Computed values

r²SCAN predicts that the recoil ejection of F from the surface of dimerized Si(100) (2×1) carrying 3.4 F atoms/nm² on former OH sites of an adlayer of one OH and one H per dimer, with all OH lined up on one side of the row (PKA: outermost F with 1 F–Si bond to the surface, direction: outward normal, cell: 1.18 nm², temperature: 0 K) has a length of its F-Si bond to the surface (before the kick) of 1.62 Å and a Bader charge of the kicked F (before the kick) of -0.86 e.